Simulation summary

tetragonal Co₄Pt [I4/m, tetragonal] by PET-OMat-S (machine-learned potential) => arithmetic mean of the Voigt and Reuss shear moduli 85.47 GPa, Hill-averaged Young's modulus 215.1 GPa, elastic tensor component C11 242.0 GPa, elastic tensor component C12 88.21 GPa, elastic tensor component C13 116.5 GPa, elastic tensor component C33 209.9 GPa
TiPt2CoGe2 [P-6m2], at 9 GPa by DFT-PBEsol => lattice parameter a 4.245 Å, c-axis lattice parameter 5.231 Å, density 13.06 g/cc, mean nearest-neighbour distance 2.503 Å, shortest Co–X distance (X in the first shell) 2.451 Å, maximum distance from Co to its first-shell neighbors 2.776 Å
PbCd3S4 [Pm] by DFT (LDA) (remark: doubtful: it includes the strain energy of another functional's geometry) => formation energy from the elements -0.54 eV/atom
monoclinic ordered LaTa₀.₅Nb₀.₅O₄ [C2, monoclinic], -1.6% biaxial strain in the (100) plane by DFT-r2SCAN (remark: doubtful) => harmonic mean of the directional hole effective masses 2.224 m_0
trigonal RuMo₂ [P-3m1, trigonal] by MACE-MPA-0 (machine-learned potential) => bulk modulus B0 278 GPa
hexagonal MoTiS₂Te₂ [P-6m2, hexagonal] by rev-vdW-DF2 => atomic volume 21.6 Å^3/atom
Ni2AgSn [Ama2], at 4 GPa by PBEsol+DMFT => largest persistent d-electron local moment in the paramagnet 0.109 μ_B, largest equal-time local magnetic moment of any d shell 0.979 μ_B, quasiparticle mass renormalisation 1.480
Ta2Sn3S2Se8 [P3m1] by DFT-HSE06 => calculated bandgap 0.00 eV